Simulation summary

PbZnSeTe (space group #156) / PBEsol / heat of formation: -0.32 eV/atom
ordered Hg<sub>0.8</sub>Mg<sub>0.2</sub>S (space group #166) / optB86b-vdW (remark: doubtful: it includes the strain energy of another functional's geometry) / heat of formation: -0.38 eV/atom